Calculated properties

α-quartz SiO2(0001) with 9.7 geminal silanols per nm², after adsorbing 4.2 HCl per nm², 1.44 nm² cell | r2SCAN+rVV10 | mean Bader charge before the modification, lifted surface O bonded to 2 H of the added atoms -1.47 e | mean net Bader charge after modification, lifted surface O atoms bonded to 2 added H atoms -1.21 e
Hf₀.₅Zr₀.₅O₂ (polar orthorhombic Pca2₁) doped with Mg on 3.12% of the cation sublattice and charge-balanced by vacancies on 1.56% of O sites, film orientation (111), biaxial strain -2%, one Zr₁₆Hf₁₅MgO₆₃ SQS, switching path: uniform, via Pbcm, oxygen through the cation planes | DFT-LDA (remark: not checked against measurements) | energy barrier for polarization reversal 129.9 meV per formula unit | ΔE between final and initial polarization states, E_final − E_initial, with dopants kept on their original sites 1.1 meV per formula unit | half of the polarisation reversal 2P_s along the c-axis 64.9 μC/cm²
SiH₃CH₃* on mixed Ru/Si-terminated RuSi(110) (CsCl structure) | detailed balance with unit sticking on RPBE//rev-vdW-DF2 (remark: the same calculation in rev-vdW-DF2 missed its lab check on binding energies) | log10 of the desorption rate constant in s⁻¹ at 200 °C 7.3 | log10 of the desorption rate constant in s⁻¹ at 300 °C 8.9 | log10 of the desorption rate constant in s⁻¹ at 400 °C 10.0
bond scission of adsorbed SiF₄ that gives SiF₃* and F* on molybdenum (321) | rev-vdW-DF2 (remark: not checked against measurements) | ΔE_rxn (species adsorbed separately) -1.81 eV